Computed values

- johannsenite (MnCaSi2O6), temperature: 600 K: r2SCAN+U frequency at 50% cumulative lattice thermal conductivity 98 1/cm, frequency at 90% cumulative lattice thermal conductivity 491 1/cm
- IrCuBi2O8 in Cmmm, orthorhombic, temperature: 300 K: r2SCAN frequency at 50% cumulative lattice thermal conductivity 59 1/cm, frequency at 90% cumulative lattice thermal conductivity 147 1/cm
- alpha-YSF: r2SCAN high-frequency relative permittivity 5.34, ionic part of the relative permittivity 10.2, n 2.31, linear birefringence 0.294, R (below Eg) 0.157, electronic polarizability αe 6.87 Å³ per formula unit
- RbCaCO3F in P-62m, hexagonal: r2SCAN (remark: signs depend on the cell's orientation) ionic Pockels coefficient r11 -1.34 pm/V
- Bi2Ni2HfMg in I-42d, tetragonal: r2SCAN r.m.s. amplitude of thermal vibration of Bi along the c-axis at T = 298 K 0.071 Å, rms thermal displacement of Bi atoms normal to the c axis at 298 K 0.072 Å
- zinc-blende InP in F-43m, cubic, temperature: 300 K: r2SCAN+rVV10 median mean free path (MFP) of heat-conducting phonons 750 nm, median vg (heat carriers) 2.5 km s⁻¹, τ_median of heat-conducting phonons 320 ps
- Ti4Bi2O11 in C2/c, monoclinic, temperature: 300 K: r2SCAN lattice thermal conductivity along the a axis 2.5 W/m·K, κph ∥ b 3.1 W/m·K, lattice thermal conductivity along the c axis 2.2 W/m·K
- Al2Sr3P4 in Pnnm, orthorhombic, temperature: 300 K: r2SCAN+rVV10 lattice thermal conductivity along the a axis 3.2 W/m·K, κph ∥ b 3.0 W/m·K, lattice thermal conductivity along the c axis 7.2 W/m·K
- PtLaSbO6 in P312, trigonal: r2SCAN atomic volume 13.9 Å^3/atom
- Ca4HoO10B3 in Cm, monoclinic: r2SCAN wavenumber of the most intense infrared band 1259 1/cm, integrated IR intensity (strongest peak) 3155 km/mol, sum of infrared (IR) band intensities 13260 km/mol, highest polar LO phonon frequency 1367 1/cm
- W2InRbO8 in P-3m1, trigonal, electron transport: HSE06 with spin–orbit coupling (remark: The electrons are so heavy that they may hop rather than move in bands, which the calculation assumes) S (900 K, doping 1e+18 cm⁻³) -798 μV K⁻¹, S (900 K, doping 1e+19 cm⁻³) -600 μV K⁻¹, S (900 K, doping 1e+20 cm⁻³) -400 μV K⁻¹, S (900 K, doping 1e+21 cm⁻³) -197 μV K⁻¹
- Ag2AlBSe4 in I-4, holes: r2SCAN with spin–orbit coupling S (900 K, doping 1e+18 cm⁻³) 784 μV K⁻¹, S (900 K, doping 1e+19 cm⁻³) 586 μV K⁻¹, S (900 K, doping 1e+20 cm⁻³) 388 μV K⁻¹, S (900 K, doping 1e+21 cm⁻³) 194 μV K⁻¹
- Ir7Sc4Si6 in Im-3m, cubic: r2SCAN maximum phonon energy 50 meV
- Mg4Te3S in Pmn21: r2SCAN+rVV10 root mean square displacement (RMSD) of S along the crystallographic a axis at 298 K 0.117 Å, r.m.s. amplitude of vibration of sulfur parallel to the b axis at 298 K 0.118 Å, r.m.s. amplitude of thermal vibration of S along the c-axis at T = 298 K 0.119 Å
- Rb3BAs2 in C2/c, monoclinic: r2SCAN with spin–orbit coupling intrinsic conductivity per unit relaxation time (σ/τ) along the best-conducting principal axis at T = 900 K 0.00014 ×10¹⁸ per Ω m s, undoped electrical conductivity normalised by relaxation time τ (second principal axis, 900 K) 9.3e-05 ×10¹⁸ per Ω m s, σ/τ (no doping, third principal direction, T = 900 K) 5.9e-05 ×10¹⁸ per Ω m s
- Cu2CdSiSeS3 in Cm, at 300 K: r2SCAN lattice thermal conductivity along the a axis 4.4 W/m·K, κph ∥ b 4.3 W/m·K, lattice thermal conductivity along the c axis 3.6 W/m·K
- Ga2BaB2O7 in Cmcm, orthorhombic, temperature: 600 K: r2SCAN κph 2.1 W/m·K, kL (no isotope scattering) 2.1 W/m·K, phonon thermal conductivity for a grain size of 100 nm 1.8 W/m·K, lattice contribution to the thermal diffusivity 0.73 mm²/s, ρc_v 2.87 MJ/(m³ K), heat-capacity-weighted anharmonic linewidth-to-frequency ratio in percent 5.9
- GaAgO2 in Pna2_1, orthorhombic: r2SCAN one-dimensional rms displacement of Ag atoms at 0 K 0.052 Å, one-dimensional rms displacement of Ga atoms at 0 K 0.040 Å, one-dimensional rms displacement of O atoms at 0 K 0.060 Å
- CoAl3 in Pnma: r2SCAN first moment of the normalized cobalt partial phonon density of states 217 1/cm, first moment of the normalized aluminum partial phonon density of states 275 1/cm
- InPS4 in I-4, tetragonal: r2SCAN first moment of the normalized indium partial phonon density of states 118 1/cm, first moment of the normalized phosphorus partial phonon density of states 407 1/cm, first moment of the normalized sulfur partial phonon density of states 247 1/cm
- Cd3Te2S in P3m1, trigonal: r2SCAN with spin–orbit coupling (remark: The undoped crystal's own electrons and holes change the coefficient by 10 μV/K or more up to 10¹⁸ per cm³ at 600 K and up to 10¹⁹ at 900 K, and the second set's often at heavier doping and lower temperature too. Those values, of which some even have their sign reversed, hang on the gap, and on giving electrons and holes the same relaxation time. r2SCAN usually makes a gap too narrow. HSE06 gives these bands a gap of 0.70 eV) 300 K intrinsic carrier concentration 3.9e+15 per cm³, 600 K intrinsic carrier concentration 3.5e+17 per cm³, 900 K intrinsic carrier concentration 2.1e+18 per cm³
- InPO4 in Pnma, orthorhombic, electron transport: HSE06 with spin–orbit coupling S (600 K, doping 1e+18 cm⁻³) -469 μV K⁻¹, S (600 K, doping 1e+19 cm⁻³) -274 μV K⁻¹, S (600 K, doping 1e+20 cm⁻³) -107 μV K⁻¹
- BeCdTe2 in Pmn2_1, orthorhombic: r2SCAN and r2SCAN+rVV10 highest polar LO phonon frequency 470 1/cm
- Ba2TbNbO6 in I4/m, holes: r2SCAN with spin–orbit coupling S (300 K, doping 1e+18 cm⁻³) 784 μV K⁻¹, S (300 K, doping 1e+19 cm⁻³) 585 μV K⁻¹, S (300 K, doping 1e+20 cm⁻³) 387 μV K⁻¹, S (300 K, doping 1e+21 cm⁻³) 190 μV K⁻¹